Simulation summary

We ran GGA-PBEsol on W2IrRh3Al2 (Amm2) and found that its D(E) averaged from about 0.4 eV below to about 0.4 eV above EF is 0.355 states/eV per atom and its E − E(I4mm ordering) is 1.520 meV per atom.